Computed values

CaY2O4 (Cmcm) was studied in r2SCAN, where its bulk/shear modulus ratio equals 2.47, its speed of longitudinal sound waves equals 6.49 km s⁻¹, its S-wave velocity VS equals 3.33 km s⁻¹, its average speed of sound equals 3.73 km s⁻¹, its ΘD equals 459 K and its theoretical minimum κL equals 1.3 W/m-K.